Computed values

[PBE+D3(BJ)] Al2GeO6Sn (space group R3), +2.4% biaxial strain in the (0001) plane: CBM effective mass = 0.71 m0